Sr$_{2}$As$_{7}$I [P2$_{1}$3], (110) facet by r²SCAN -> γ$_{surf}$ 0.3 J/m2
InBiF$_{8}$ [C2] by HSE06+D3 -> formation enthalpy -2.1 eV/atom
In$_{3}$NaP$_{2}$Te$_{2}$ [P-4m2] by r²SCAN -> net magnetic moment μ 0.0 μB/atom
CoReHf$_{2}$ [Fm-3m] by r²SCAN -> net magnetic moment μ 0.0 μB/atom
Na3Sc2V3O12 [Ia-3d] by r²SCAN+U -> formation enthalpy -2.8 eV/atom
Zn$_{2}$Cs$_{6}$O$_{5}$ [Cm] by r²SCAN+rVV10 -> calculated band-gap energy 2.2 eV
Re$_{4}$Mo$_{2}$V$_{3}$N$_{8}$ [P31m], (0001) facet by r²SCAN -> γ$_{surf}$ 2.5 J/m2
GaCu$_{16}$La$_{15}$O$_{48}$ [Cm] by r²SCAN+U -> bulk modulus B$_{0}$ 160 GPa
Hf$_{2}$ScAgS$_{6}$ [P-31m] by r²SCAN+rVV10 -> shear elastic modulus 24 GPa, Young's modulus 62 GPa
Sc$_{9}$Tl$_{7}$O$_{24}$ [P-1], (111) facet by r²SCAN -> ionisation energy 6.3 eV
CHA-type silica by r²SCAN+rVV10 -> density ρ 1.52 g/cc, energy relative to competing phases 50 meV per atom, E$_{coh}$ per atom 6.51 eV/atom; vs observed: SiO2 (hexagonal quartz-like): density 2.65 g/cm³; SiO2 (phase not stated): cohesive energy 433 kcal/mol
PdMo13S26 [P-1] by HSE06+D3 -> formation enthalpy -0.9 eV/atom
GaCoY [Pnma], (101) facet by r²SCAN (remark: on (101), next to Co, Ga and Y) -> dissociation barrier of adsorbed N$_{2}$ (r2SCAN) 0.97 eV, r2SCAN transition-state energy for N$_{2}$ dissociation -0.45 eV, r2SCAN dissociative adsorption energy of N$_{2}$ (adjacent fragments) -1.95 eV
Mn2CoGa [P4/nmm] by r²SCAN -> density ρ 7.65 g/cc, energy relative to competing phases 15 meV per atom, E$_{coh}$ per atom 3.76 eV/atom, electronic density of states at the Fermi level N(E$_{F}$) 0.40 per eV per atom
CoMo$_{2}$B$_{2}$ [Immm] by r²SCAN -> formation enthalpy -0.5 eV/atom
GaRe$_{2}$Ge$_{2}$ [I4/mmm] by optB86b-vdW -> calculated band-gap energy 0.0 eV